monoclinic HfO2 [P21/c], C on O's site next to Zr on Hf's site, charge -1, spin 1/2, on the O site with 4 Hf at a mean 2.20 Å, about C1 symmetry, nucleus: Hf with 6 O at 2.08 to 2.24 Å and 1 C at 2.21 Å, 2.21 Å from the atom with the most spin by DD-PBE0 on HSE06 geometries (remark: this charge is never the stable one; the isotropic part lacks core polarization) -> A_iso(¹⁷⁷Hf) -19.7 MHz, dipolar ¹⁷⁷Hf hyperfine coupling constant T (A∥ = a_iso + 2T) -0.70 MHz